## reaction Ru(chd)(CO)3* + O* → Ru(CO)3* + cyclo[CH(O)CH2CH2CHCHCH]* on Ru(10-15) precovered with 5.9 O per nm², 1.69 nm² cell, chd: 1,3-cyclohexadiene
r2SCAN+rVV10//rev-vdW-DF2 results
remark: the same calculation in rev-vdW-DF2 missed its lab check on clean surfaces' barriers; a ligand is bound by another atom than usual; the layer rearranges into a higher form than its reference, and a lower one may exist; an adsorbed state may be short-lived; the barrier may be far too high, as the path may not begin at the reactant's lowest pose; the search may have missed a lower arrangement of the layer; only an estimate, as no saddle converged
E_a relative to separately adsorbed reactants: 1.92 eV

## reaction Mo(CH2CHCH2)Cp(CO)2* + O* → Mo(CH2CHCH2)(CO)2* + cyclo[CH(O)CHCHCHCH]* on Mo(321)
r2SCAN+rVV10//rev-vdW-DF2 results
remark: the same calculation in rev-vdW-DF2 missed its lab check; an adsorbate's ring lies on the surface, and has nearly left its metal; the barrier may be far too high, as the path may not begin at the reactant's lowest pose; only an estimate, as no saddle converged
E_a relative to separately adsorbed reactants: 2.66 eV

## the reaction Rh(acac)2* + O* → Rh(CH3C(O)CHC(CH2)O)(acac)* + OH* on Rh(100), acac: acetylacetonate
optB88-vdW//rev-vdW-DF2 results
remark: the same calculation in rev-vdW-DF2 missed its lab check
E_a relative to separately adsorbed reactants: 0.75 eV

## reaction Ir(hfac)(CO)2* + H* → Ir(CO)2* + Hhfac* on Ir(100), Hhfac: hexafluoroacetylacetone (enol), hfac: hexafluoroacetylacetonate
optB88-vdW//rev-vdW-DF2 results
remark: the same calculation in rev-vdW-DF2 missed its lab check; the saddle is only one stage's, and another may be higher; the barrier may be too low, as DFT didn't follow the whole path; DFT didn't follow the whole path
E_a relative to separately adsorbed reactants: 0.91 eV

## reaction H2O* + Cl* → HCl* + OH* on Al-terminated D023-ZrAl3(110)
RPBE//rev-vdW-DF2 results
E_a relative to separately adsorbed reactants: 0.84 eV